DFT results

crystal  space group  method  ΔH_f [eV per atom]  measured
palmierite-type Ba3O8P2  -  r2SCAN meta-GGA  -3.15  formation enthalpy = -3.329 eV/atom (298 K)
GaSnSr2  C2/m  r2SCAN meta-GGA  -0.66  -
H3ScTi  P4/nmm  r2SCAN meta-GGA  -0.56  -
BBeC2Sc2  Imm2  r2SCAN meta-GGA  -0.63  -
AgBrOPb  P4/nmm  r2SCAN+rVV10  -0.85  -
Na2Zn2AsP  Pmmn  r2SCAN meta-GGA  -0.55  -
C2MgN4Zn  C2/m  HSE06 hybrid DFT  -0.32  -
FNa3Se  Pm-3m  HSE06+D3  -1.93  -
RhSbTe  P213  optB86b-vdW  -0.48  -
Ba2Cl4I2Zn  I4/mmm  r2SCAN+rVV10  -2.09  -
rhombohedral BaBiO3  R-3  r2SCAN meta-GGA  -1.99  -
BLaO4Zn  I-4  r2SCAN meta-GGA  -2.66  -
GaMg2O6Sb  R3  r2SCAN meta-GGA  -2.29  -
AsNaSe2  C2/c  r2SCAN meta-GGA  -0.64  -
CsHBr2  P4/mmm  GGA-PBEsol  -1.06  -
chalcopyrite In0.5Al0.5As  I-42d  r2SCAN+rVV10  -0.48  -